DFT results

According to r2SCAN shifted to the HSE06 gap with spin–orbit coupling, CaMg2BiP [P3m1] has a refractive index at long wavelengths of 3.06, an electronic permittivity of 9.39, a refractive index at 589 nm of 3.74, a birefringence at long wavelengths of 0.109, a birefringence at 589 nm of 0.149 and an onset of direct absorption at 1 per μm of 1.49 eV.
According to r2SCAN+rVV10 shifted to the HSE06 gap, CuS6Br2 [P-1] has a refractive index at long wavelengths of 2.56, an electronic permittivity of 6.53, a refractive index at 589 nm of 2.63, a birefringence at long wavelengths of 0.546, a birefringence at 589 nm of 0.759 and an onset of direct absorption at 1 per μm of 1.58 eV.
According to r2SCAN shifted to the HSE06 gap, MnFr2H5 [I4mm] has a refractive index at long wavelengths of 1.72, an electronic permittivity of 2.95, a refractive index at 589 nm of 1.78, a birefringence at long wavelengths of 0.026, a birefringence at 589 nm of 0.027 and a Abbe number of 14.
According to r2SCAN shifted to the HSE06 gap, Cs3NaMg2Pb2 [Pm] has a refractive index at long wavelengths of 3.56, an electronic permittivity of 12.6, a refractive index at 589 nm of 2.87, a birefringence at long wavelengths of 0.694, a birefringence at 589 nm of 0.356 and an onset of direct absorption at 1 per μm of 0.66 eV.
According to r2SCAN+rVV10 shifted to the HSE06 gap, Sm(HSeO3)(SeO3)·2H2O [P212121] has a refractive index at long wavelengths of 1.73, an electronic permittivity of 2.98, a refractive index at 589 nm of 1.75, a birefringence at long wavelengths of 0.047, a birefringence at 589 nm of 0.050 and a Abbe number of 44.
At the r2SCAN shifted to the HSE06 gap level, rutile-type PdF2 [P42/mnm] shows a refractive index at long wavelengths of 1.90, an electronic permittivity of 3.61, a refractive index at 589 nm of 2.00, a birefringence at long wavelengths of 0.053, a birefringence at 589 nm of 0.085 and a Abbe number of 11.
According to r2SCAN+rVV10 shifted to the HSE06 gap, NH4BAsO4F [Cc] has a refractive index at long wavelengths of 1.59, an electronic permittivity of 2.52, a refractive index at 589 nm of 1.60, a birefringence at long wavelengths of 0.025, a birefringence at 589 nm of 0.026 and a Abbe number of 70.
At the r2SCAN+rVV10 shifted to the HSE06 gap level, SnCa3Se4 [Cmmm] shows a refractive index at long wavelengths of 2.63, an electronic permittivity of 6.91, a refractive index at 589 nm of 2.88, a birefringence at long wavelengths of 0.019, a birefringence at 589 nm of 0.049 and an onset of direct absorption at 1 per μm of 2.52 eV.
At the r2SCAN+U+rVV10 shifted to the HSE06 gap level, Mn5O9F [P1] shows a refractive index at long wavelengths of 2.41, an electronic permittivity of 5.79, a refractive index at 589 nm of 2.61, a birefringence at long wavelengths of 0.515, a birefringence at 589 nm of 0.688 and an onset of direct absorption at 1 per μm of 2.31 eV.
According to r2SCAN+U+rVV10 shifted to the HSE06 gap, Mg4NiO4(OH)2 [P-3m1] has a refractive index at long wavelengths of 1.72, an electronic permittivity of 2.95, a refractive index at 589 nm of 1.74, a birefringence at long wavelengths of 0.014, a birefringence at 589 nm of 0.013 and a Abbe number of 52.
At the r2SCAN+U+rVV10 shifted to the HSE06 gap level, CsCoBr4 [I4122] shows a refractive index at long wavelengths of 1.79, an electronic permittivity of 3.20, a refractive index at 589 nm of 2.06, a birefringence at long wavelengths of 0.039, a birefringence at 589 nm of 0.219 and an onset of direct absorption at 1 per μm of 2.30 eV.
According to r2SCAN shifted to the HSE06 gap, Tl2Ba4O9C [Cm] has a refractive index at long wavelengths of 1.97, an electronic permittivity of 3.89, a refractive index at 589 nm of 2.04, a birefringence at long wavelengths of 0.065, a birefringence at 589 nm of 0.057 and a Abbe number of 18.
At the r2SCAN+rVV10 shifted to the HSE06 gap level, HIO3 [P212121] shows a refractive index at long wavelengths of 2.06, an electronic permittivity of 4.26, a refractive index at 589 nm of 2.13, a birefringence at long wavelengths of 0.096, a birefringence at 589 nm of 0.104 and a Abbe number of 24. Measurements on HIO3 (P212121) find a refractive index of 1.98 (α, at 633 nm) and a size of the birefringence of 0.1371 (α, single crystal, at 1064 nm).
According to r2SCAN shifted to the HSE06 gap, Ra2AmSnO6 [Fm-3m] has a refractive index at long wavelengths of 2.15, an electronic permittivity of 4.62, a refractive index at 589 nm of 2.33, an onset of direct absorption at 1 per μm of 2.61 eV, a theoretical onset above band gap of 0.35 eV and an onset of direct absorption at 10 per μm of 2.64 eV.
At the r2SCAN shifted to the HSE06 gap level, CaB4Se7 [Pmn21] shows a refractive index at long wavelengths of 2.59, an electronic permittivity of 6.71, a refractive index at 589 nm of 2.73, a birefringence at long wavelengths of 0.047, a birefringence at 589 nm of 0.057 and a Abbe number of 15.
At the r2SCAN shifted to the HSE06 gap level, Na4PaU3N8 [R-3m] shows a refractive index at long wavelengths of 2.38, an electronic permittivity of 5.65, a refractive index at 589 nm of 2.48, a birefringence at long wavelengths of 0.415, a birefringence at 589 nm of 0.464 and an onset of direct absorption at 1 per μm of 2.76 eV.
At the r2SCAN+U shifted to the HSE06 gap level, Pb2MnAlO8B2 [P21/c] shows a refractive index at long wavelengths of 1.99, an electronic permittivity of 3.97, a refractive index at 589 nm of 2.04, a birefringence at long wavelengths of 0.139, a birefringence at 589 nm of 0.155 and a Abbe number of 24.
According to r2SCAN shifted to the HSE06 gap, SrBa3P2N6 [P-3m1] has a refractive index at long wavelengths of 2.10, an electronic permittivity of 4.40, a refractive index at 589 nm of 2.18, a birefringence at long wavelengths of 0.173, a birefringence at 589 nm of 0.200 and an onset of direct absorption at 1 per μm of 3.35 eV.
According to r2SCAN+rVV10 shifted to the HSE06 gap, RbGeSbTe3 [P21/m] has a refractive index at long wavelengths of 3.64, an electronic permittivity of 13.3, a refractive index at 589 nm of 3.79, a birefringence at long wavelengths of 0.970, a birefringence at 589 nm of 0.522 and an onset of direct absorption at 1 per μm of 1.32 eV.
According to r2SCAN+rVV10 shifted to the HSE06 gap, InTbCaBr6 [P-31c] has a refractive index at long wavelengths of 1.91, an electronic permittivity of 3.66, a refractive index at 589 nm of 1.98, a birefringence at long wavelengths of 0.006, a birefringence at 589 nm of 0.004 and a Abbe number of 18.
At the r2SCAN shifted to the HSE06 gap level, EuInGe2O7 [C2] shows a refractive index at long wavelengths of 1.76, an electronic permittivity of 3.10, a refractive index at 589 nm of 1.79, a birefringence at long wavelengths of 0.055, a birefringence at 589 nm of 0.060 and a Abbe number of 37.
According to r2SCAN shifted to the HSE06 gap, HfAg3F9 [Cc] has a refractive index at long wavelengths of 2.27, an electronic permittivity of 5.16, a refractive index at 589 nm of 1.05, a birefringence at long wavelengths of 0.320, a birefringence at 589 nm of 0.649 and an onset of direct absorption at 1 per μm of 1.24 eV.
According to r2SCAN+rVV10 shifted to the HSE06 gap, C17H12BrNO [P-1] has a refractive index at long wavelengths of 1.92, an electronic permittivity of 3.67, a refractive index at 589 nm of 2.01, a birefringence at long wavelengths of 0.601, a birefringence at 589 nm of 0.734 and a Abbe number of 12.
At the r2SCAN+rVV10 shifted to the HSE06 gap level, C18H20O [P-1] shows a refractive index at long wavelengths of 1.77, an electronic permittivity of 3.15, a refractive index at 589 nm of 1.82, a birefringence at long wavelengths of 0.149, a birefringence at 589 nm of 0.163 and a Abbe number of 20.